First-principles data

Formula	Space group	Case	Functional	Remark	Result
amorphous SiO<sub>2</sub> surface with 1.4 free OH/nm²	-	etch step (*O)2Si(OH)2 + H2O(g) → (*O)Si(OH)3 + *OH (H2O breaking the Si-O back bond, with a neighbouring group of the surface as the proton's relay; once the site has reacted with 1 H2O), Si site with initial Si-O bond lengths of 1.61, 1.62, 1.63 and 1.63 Å, cleavage of the 1.63 Å bond, 1.45 nm² surface cell	transition-state theory on rev-vdW-DF2//r²SCAN+rVV10	r2SCAN+rVV10 missed its lab check on barriers; one patch of a glass that a learned potential made; one site of one small amorphous model; the surface is metastable, as it has a lower form	log base 10 of the number of barrier crossings per second per open site from the gas at 25 °C and 1 Torr -29.0; log base 10 of the number of barrier crossings per second per open site from the gas at 250 °C and 1 Torr -15.8; log base 10 of the number of barrier crossings per second per open site from the gas at 600 °C and 1 Torr -8.6; log10 of the rate constant in s⁻¹ for reaction from the adsorbed state at 25 °C -26.0; log10 of the rate constant in s⁻¹ for reaction from the adsorbed state at 250 °C -9.3; log10 of the rate constant in s⁻¹ for reaction from the adsorbed state at 600 °C -0.4
BAs (F-43m) with Te on 3.12% of the As sites (1.1×10²¹ cm⁻³)	-	periodic array of neutral dopants, at the undoped r2SCAN lattice, no spin-orbit coupling	HSE06 on r²SCAN geometries	this method missed its lab check	height of the Fermi level above the valence band top 2.059 eV; optical m* for n-type carriers 0.370 mₑ; Drude plasma frequency 2.06 eV
bare β-Si3N4(0001)	-	surface Si atom (bonded to 4 N; 0.2 Å below the adsorbate-free surface's top heavy atom) beside reacted CF4 (split into CF2 (on N) and 2 × F (on Si)), coverage 0.67 per nm²	r²SCAN on r²SCAN+rVV10 geometries	the surface is metastable, as it has a lower form; other products may be lower	Bader effective charge of silicon in the ground state 3.08 e; Si Bader charge (core-hole state, incl. hole charge) 3.00 e
silicon	Fd-3m, #227	90° Shockley partial dislocation with an V interstitial, Burgers vector 1/6⟨112⟩, line along ⟨110⟩, glide plane (111), core structure: glide set, with the double-period reconstruction, one defect per 15.4 Å of line	HSE06 on r²SCAN geometries	the same calculation in r2SCAN missed its lab check	dislocation binding energy for a Fermi level 0.09 eV above the valence band maximum, positive if attractive 0.26 eV; dislocation binding energy for a Fermi level 0.97 eV above the valence band maximum, positive if attractive 0.43 eV